Computed values

alpha-cristobalite SiO2 (101) surface, single silanol coverage 4.9 /nm², reaction O-AlEt2* + H2O → O-AlEt(OH)* + C2H6 (co-reactant's ligand exchange; following O-H* + AlEt3 → O-AlEt2* + C2H6; the grafted Al is bonded to one O and one OH of the surface), 1.63 nm² cell / r2SCAN+rVV10 (remark: this method missed its lab check on barriers) / ΔE‡ (from the adsorbed state) 0.68 eV / ΔE‡ measured from the infinitely separated reactants -0.34 eV / reverse activation barrier measured from the adsorbed final state 1.10 eV